Computed values

r2SCAN+rVV10 run on PtIrSe4 (space group P2/m) finished: electron occupation of the 5d subshell per platinum atom = 8.5, Pt 5d-band center vs. EF (occupied states) = -3.94 eV, electron occupation of the 5d subshell per iridium atom = 7.7, Ir 5d-band center vs. EF (occupied states) = -2.75 eV, electron occupation of the 4p subshell per selenium atom = 4.2, Se 4p-band center vs. EF (occupied states) = -3.66 eV
r²SCAN run on La₃Mg₇In₄ (space group C2/m, No. 12) finished: electron occupation of the 5d subshell per lanthanum atom = 2.4, La 5d-band center vs. EF (occupied states) = -1.53 eV, electron occupation of the 4f subshell per lanthanum atom = 0.1, La 4f-band center vs. EF (occupied states) = -1.03 eV, electron occupation of the 5s subshell per indium atom = 1.4, In 5s-band center vs. EF (occupied states) = -5.66 eV